Simulation summary

Task: estimate the r2SCAN+D3(BJ) result for In$_6$C$_3$TeS$_2$ (space group Cm, no. 8) (remark: doubtful: it includes the strain energy of another functional's geometry).
Answer: energy of mixing from In2CTe and In2CS in the R3m structure 8.718 meV/atom